DFT results

| formula | space group | case | theory | remark | result |
|---|---|---|---|---|---|
| interstitially incorporated O₂ molecule in amorphous indium-gallium oxide (In:Ga molar ratio of 2:1) | - | at a site beside a void where it rests at charge 0 as a triplet O2 molecule, with O bonded to In at 2.60 Å, and O bonded to In at 2.54 Å | DD-PBE0 | a learned potential made the glass; not checked against measurements, and a related check on crystals missed; one site in one model; includes a lasting rearrangement of the glass | correlation energy U including structural relaxation -0.18 eV |
| amorphous phase of In-Ga-Zn-O with 4:2:3 cation stoichiometry | - | O atom (bonded to 2 In and 2 Zn; 3.34 Å from the defect) at interstitial H (charge -1; as H on metal; nearest metals Zn at 1.8 Å, In at 1.9 Å, Zn at 3.0 Å, Zn at 3.1 Å and In at 3.2 Å) | DFT (r2SCAN) | such values missed their lab check; a learned potential made the glass; usually not the lowest form at this charge | ¹⁷O quadrupolar coupling constant C_Q 1.84 MHz; electric-field-gradient (EFG) asymmetry η 0.56 |
| Pca21-phase Hf₀.₅Zr₀.₅O₂ doped with 6.25% Al and 3.12% Si (cation-site basis) and containing 1.56% compensating O vacancies (O-site basis) | - | stress-free, one quasi-random Zr15Hf14Al2SiO63 cell, uniform polarization reversal through the tetragonal structure | r2SCAN+rVV10 | not checked against measurements; the polar phase is strongly distorted; the tetragonal structure is distorted; the reversed state isn't stable | ΔE‡ to reach the t phase 12.1 meV per formula unit |
| Si(100)(2×1)-Cl, one Cl atop each dimer atom | - | etch step (*Si)2GeCl2 + HCl(g) → (*Si)GeCl3 + *SiH (HCl breaking the Ge-Si back bond; once the site has reacted with 1 Cl2; Ge in place of the reacting Si atom), 1.18 nm² cell | r2SCAN+rVV10 | includes the strain of a crowded layer | interatomic Ge-Cl distance in the activated complex (bond made by the reaction) 2.53 angstrom; interatomic Si-H distance in the activated complex (bond made by the reaction) 2.04 angstrom; Cl-H separation at the saddle point (bond broken in the reaction) 1.41 angstrom; Ge-Si separation at the saddle point (bond broken in the reaction) 3.20 angstrom; lower bound on the imaginary-mode wavenumber of the transition state 372 1/cm |
| aqueous cleavage of the Si-N bond of Si(NH2)2(OH)-NHSiH3 (a cluster model of silicon nitride) by water (helped by acetic acid) | - | 3 further explicit waters, etchant at 1 mol/L, associative path | PBE0-D3(BJ)/SMD//B3LYP-D4 | this method missed its lab check | free energy of the fourth transition state (forming the Si–O bond) with respect to the isolated reactants at 25 °C -5.1 kJ mol⁻¹; G(INT4, adduct) − G(separated reactants) at 25 °C -10.8 kJ mol⁻¹; relative Gibbs energy of intermediate 5 (adduct, 25 °C, separated reactants = 0) -13.1 kJ mol⁻¹; Gibbs energy of the sixth transition state relative to the separated reactants (2 H transfers, 25 °C) -1.8 kJ/mol; INT6 adduct free energy at 25 °C referenced to infinitely separated reactants -42.2 kJ mol⁻¹; Gibbs energy of the seventh transition state relative to the separated reactants (Si-N breaks, 25 °C) -23.1 kJ/mol |
| the gas-phase dissociative electron attachment e⁻ + NEt → C2H5⁻ + N | - | parent molecule: ethylnitrene | r2SCAN-D4//ωB97X-D3(BJ) | not checked against measurements | thermodynamic energy threshold E_thr at 0 K 3.51 eV |
| an O vacancy with added 2 H near the interface of amorphous HfO2 on amorphous InGaZnO4 | - | 0.0 Å into the amorphous HfO2 from interface 1 | hybrid DFT (HSE06) | one site in one model; shallow levels aren't counted; the passivant doesn't stay bonded at the defect; includes a wider rearrangement of the stack; its depth differs with its charge | only stable charge state within the gap of amorphous InGaZnO₄ 4 e |
| Ca₂MgPd₂ | Immm, orthorhombic | (010) top surface, current along [100], single crystal with fully diffuse surfaces | r2SCAN + a Boltzmann size-effect model | not checked against measurements; its bulk resistivity comes from a calculation that missed its lab check | electrical resistivity as a 5 nm thin film at 295 K 16.7 μΩ-cm; electrical resistivity as a 10 nm thin film at 295 K 11.6 μΩ-cm; electrical resistivity as a 20 nm thin film at 295 K 8.83 μΩ-cm |
| zinc-blende GaAs | - | magnesium interstitial defect, charge +2, no free-carrier scattering | PBEsol (partly with r2SCAN force constants) + T-matrix and Boltzmann transport | the same calculation in r2SCAN missed its lab check on dopants that give free carriers; the defect's scattering is probably a little low | critical defect density nc for a 10% loss of lattice thermal conductivity (LTC) at 300 K 2.4e+19 cm⁻³; critical defect density nc for a 50% loss of lattice thermal conductivity (LTC) at 300 K 4.4e+20 cm⁻³ |
| amorphous Pd78Cu6Si16 | - | without spin, neighbours within 0.45 Å of the summed covalent radii | DFT (r2SCAN) | a learned potential made the glass | partial coordination number of Cu around Si 0.19; partial coordination number of Pd around Si 8.15 |
| a free-standing (111) film of 5 cation layers cut from polar orthorhombic (Pca21) HfO2 | - | polar axis c, 1×2 cell, with 3 × (OH⁻ added on the positive face and H⁺ added on the negative face) per 90 Å² cell | r2SCAN+rVV10 | not checked against measurements | mean cation–anion bond length in cation layer 1 (numbered from the positively polarized face) 2.122 angstrom; mean cation–anion bond length in cation layer 2 (numbered from the positively polarized face) 2.152 angstrom; mean cation–anion bond length in cation layer 3 (numbered from the positively polarized face) 2.132 angstrom; mean cation–anion bond length in cation layer 4 (numbered from the positively polarized face) 2.130 angstrom; mean cation–anion bond length in cation layer 5 (numbered from the positively polarized face) 2.110 angstrom |
| MoOBr adsorbed on Si-terminated tetragonal MoSi2(112) | - | - | detailed balance with unit sticking on optB88-vdW//rev-vdW-DF2 | the same calculation in rev-vdW-DF2 missed its lab check on binding energies | log10 of the thermal desorption rate constant k_des in s⁻¹ at 200 °C -40.6; log10 of the thermal desorption rate constant k_des in s⁻¹ at 300 °C -30.3; log10 of the thermal desorption rate constant k_des in s⁻¹ at 400 °C -23.1 |